Calculated properties

ωB97X-D3(BJ) predicts that gaseous CoBr(CO)3⁺ (doublet, cation of: bromotricarbonylcobalt) (remark: a ground state's spin is unsure) has a largest C-Co-C angle of 167 degrees.